Calculated properties

Compound	Case	Functional	Remark	Bader partial charge on the reacting C atom in the transition-state structure [e]	Bader partial charge on the reacting H atom in the transition-state structure [e]
Ru (0001), bare	reaction Ru(C6H6)(chd) → C12H13Ru* + H* (by C-H scission; Ru(C6H6)(chd) = (benzene)(1,3-cyclohexadiene)ruthenium) at a full inhibitor layer of bis(dimethylamino)dimethylsilane (bound by SiMe2(NMe2)2 → SiC6H17N2* + ½ H2; 1.9 per nm²), slab cell with a surface area of 1.57 nm²	r²SCAN+rVV10	an unconfirmed saddle; the inhibitors move aside, over an unknown barrier	-0.25	-0.04